Formula  Symmetry  Theory  Result
Ag4AlZn7  Cm  r²SCAN  44 component of the elastic stiffness tensor in Voigt notation 20.2 GPa; 55 component of the elastic stiffness tensor in Voigt notation 40.3 GPa; 66 component of the elastic stiffness tensor in Voigt notation 21.2 GPa; 15 component of the elastic stiffness tensor in Voigt notation -4.1 GPa; 25 component of the elastic stiffness tensor in Voigt notation 4.8 GPa; 35 component of the elastic stiffness tensor in Voigt notation 1.2 GPa
B4PuRu  Cmmm  r²SCAN  11 component of the elastic stiffness tensor in Voigt notation 517 GPa; 12 component of the elastic stiffness tensor in Voigt notation 85.5 GPa; 13 component of the elastic stiffness tensor in Voigt notation 116 GPa; 22 component of the elastic stiffness tensor in Voigt notation 508 GPa; 23 component of the elastic stiffness tensor in Voigt notation 124 GPa; 33 component of the elastic stiffness tensor in Voigt notation 405 GPa
CHF2KO4S2  P2_1/c  r2SCAN+rVV10  11 component of the elastic stiffness tensor in Voigt notation 49.6 GPa; 12 component of the elastic stiffness tensor in Voigt notation 11.8 GPa; 13 component of the elastic stiffness tensor in Voigt notation 20.2 GPa; 22 component of the elastic stiffness tensor in Voigt notation 34.3 GPa; 23 component of the elastic stiffness tensor in Voigt notation 12.5 GPa; 33 component of the elastic stiffness tensor in Voigt notation 34.6 GPa
In2Sc3Te6  C2/m  r2SCAN+rVV10  44 component of the elastic stiffness tensor in Voigt notation 24.7 GPa; 55 component of the elastic stiffness tensor in Voigt notation 25.2 GPa; 66 component of the elastic stiffness tensor in Voigt notation 25.7 GPa; 15 component of the elastic stiffness tensor in Voigt notation -9.9 GPa; 25 component of the elastic stiffness tensor in Voigt notation 8.8 GPa; 35 component of the elastic stiffness tensor in Voigt notation -0.7 GPa